Simulation summary

The reaction HfCp2Me2 → Hf(C5H5)2Me* + Me* (HfCp2Me2 = bis(cyclopentadienyl)dimethylhafnium) on TiN (100), bare (1.16 nm² cell, gas at 10 Pa) was studied in transition-state theory on r2SCAN+rVV10 (remark: this method missed its lab check on sticking probabilities), where its log10 of the prefactor of the reaction from the adsorbed state in s⁻¹ (250 °C) equals 12.6 and its log10 of the rate constant of the reaction from the adsorbed state in s⁻¹ (250 °C) equals 3.0.
The reaction MoF6 → MoF5* + F* at a full inhibitor layer of bis(dimethylamino)dimethylsilane (bound by SiMe2(NMe2)2 + H* → SiC4H12N* + C2H7N; 2.1 per nm²), less one molecule per cell, on amorphous SiO2 surface with an OH density of 4.1 nm⁻² (1.45 nm² cell, gas at 10 Pa) was studied in transition-state theory on r2SCAN+rVV10 (remark: not checked against measurements; its electronic state is in doubt; one patch of a glass that a learned potential made; the reference layer relaxed to a lower form; the slab has a lower form; with estimated vibrations), where its log10 of the prefactor of the reaction from the adsorbed state in s⁻¹ (400 °C) equals 12.0 and its log10 of the rate constant of the reaction from the adsorbed state in s⁻¹ (400 °C) equals -0.1.
Within transition-state theory on r2SCAN+rVV10, the reaction O-[C4H12NSi]* + MoO2Cl2 → O-MoO2Cl* + [C4H12NSi]Cl at a full inhibitor layer of bis(dimethylamino)dimethylsilane (bound by SiMe2(NMe2)2 + H* → SiC4H12N* + C2H7N; 3.1 per nm²), less one molecule per cell, on amorphous Ta2O5 with 4.7 OH per nm² (1.27 nm² cell, gas at 10 Pa) (remark: not checked against measurements; one patch of a glass that a learned potential made; the slab has a lower form; with estimated vibrations) is found to have a log10 of the prefactor of the reaction from the adsorbed state in s⁻¹ (400 °C) of 11.8 and a log10 of the rate constant of the reaction from the adsorbed state in s⁻¹ (400 °C) of 1.9.
Within transition-state theory on r2SCAN+rVV10, the reaction Hthd → thd* + H* (by O-H scission; Hthd = 2,2,6,6-tetramethyl-3,5-heptanedione (enol)) on W(110) (clean surface) (1.48 nm² cell, gas at 10 Pa) (remark: this method missed its lab check on sticking probabilities; with estimated vibrations) is found to have a log10 of the prefactor of the reaction from the adsorbed state in s⁻¹ (250 °C) of 12.9 and a log10 of the rate constant of the reaction from the adsorbed state in s⁻¹ (250 °C) of 4.9.